DFT results

1. ZrSnS2Se2 (No. 8), +2.4% biaxial strain parallel to (100): r²SCAN+D3(BJ) DOS within ~0.2 eV of E_F 0.092 states/eV per atom, ΔE vs. the undeformed cell 10.97 meV per atom, mean in-plane stress (negative in compression) 2.872 GPa
2. Au2InSb (No. 11), keeping the Ni2InSb lattice: PBEsol (remark: doubtful) DOS within ~0.2 eV of E_F 0.359 states/eV per atom
3. cubic double perovskite strontium chromium rhenium oxide: r²SCAN+rVV10 (remark: doubtful) DOS within ~0.2 eV of E_F 0.522 states/eV per atom
4. In2AsSb (P-4m2): RPBE DOS within ~0.2 eV of E_F 0.421 states/eV per atom
5. MnNi2Co (No. 156): PBE DOS within ~0.2 eV of E_F 1.417 states/eV per atom, mean carrier speed at the Fermi energy 2.452 10⁵ m/s, spin polarisation near the Fermi level -13.70 %, highest spin moment of any atom 1.138 Bohr magnetons
6. B2 ruthenium monoaluminide: PBEsol DOS within ~0.2 eV of E_F 0.782 states/eV per atom, mean carrier speed at the Fermi energy 5.575 10⁵ m/s
7. Cd2LaTaN4 (No. 119), at 6 GPa: PBEsol DOS within ~0.2 eV of E_F 0.070 states/eV per atom
8. In2AsBi (No. 115): PBEsol DOS within ~0.2 eV of E_F 0.418 states/eV per atom, mean carrier speed at the Fermi energy 9.757 10⁵ m/s
9. SnMoSe4 (No. 187): LDA DOS within ~0.2 eV of E_F 0.313 states/eV per atom
10. Ca3La3Sn2 (No. 47), under biaxial strain of -4.5% in the (001) plane, other dimensions fixed: PBEsol DOS within ~0.2 eV of E_F 0.970 states/eV per atom, ΔE vs. the undeformed cell 44.14 meV per atom, mean in-plane stress (negative in compression) -5.523 GPa
11. Ba2RuNbO6 (No. 123), uniaxial strain ε = +3% along [110]: PBEsol DOS within ~0.2 eV of E_F 0.338 states/eV per atom, spin polarisation near the Fermi level -15.96 %, highest spin moment of any atom 0.729 Bohr magnetons, ΔE vs. the undeformed cell 8.556 meV per atom, uniaxial normal stress (compression negative) 7.070 GPa
12. PtNi3Si4 (No. 6), uniaxial strain ε = -3% along [010]: r2SCAN DOS within ~0.2 eV of E_F 0.306 states/eV per atom
13. TiVSi4 (No. 22): AM05 DOS within ~0.2 eV of E_F 0.330 states/eV per atom
14. MoTaS4 (No. 187), keeping the MoReS4 lattice: r2SCAN DOS within ~0.2 eV of E_F 0.370 states/eV per atom
15. FePtNi2 (No. 187), uniaxial strain ε = +2.4% along [1-100]: PBE DOS within ~0.2 eV of E_F 1.119 states/eV per atom, mean carrier speed at the Fermi energy 2.822 10⁵ m/s, spin polarisation near the Fermi level -66.96 %, highest spin moment of any atom 2.735 Bohr magnetons, ΔE vs. the undeformed cell 5.540 meV per atom, uniaxial normal stress (compression negative) 5.946 GPa
16. ordered W0.5Mo0.5 (No. 40), uniaxial strain ε = +2.4% along [010]: TPSS DOS within ~0.2 eV of E_F 0.438 states/eV per atom
17. rocksalt cadmium(II) telluride (No. 225): RPBE DOS within ~0.2 eV of E_F 0.418 states/eV per atom, mean carrier speed at the Fermi energy 4.859 10⁵ m/s
18. Rh (metallic rhodium), at 6 GPa: LAK DOS within ~0.2 eV of E_F 1.310 states/eV per atom, mean carrier speed at the Fermi energy 6.098 10⁵ m/s
19. AgHg (P213): PBE DOS within ~0.2 eV of E_F 0.276 states/eV per atom
20. PtNi2 (No. 139): LAK DOS within ~0.2 eV of E_F 0.965 states/eV per atom, mean carrier speed at the Fermi energy 3.898 10⁵ m/s, spin polarisation near the Fermi level -68.10 %, highest spin moment of any atom 0.881 Bohr magnetons
21. CoNiGeSi (No. 4), uniaxial strain ε = +3% along [010]: PBE+rVV10L DOS within ~0.2 eV of E_F 0.465 states/eV per atom
22. B4N3As (No. 25), keeping the B4N3P lattice: PBE+D4 DOS within ~0.2 eV of E_F 0.052 states/eV per atom
23. RuWO5 (No. 38): PBEsol DOS within ~0.2 eV of E_F 0.246 states/eV per atom
24. ReMoS3Se (P3m1): PBE+D3(BJ) DOS within ~0.2 eV of E_F 0.407 states/eV per atom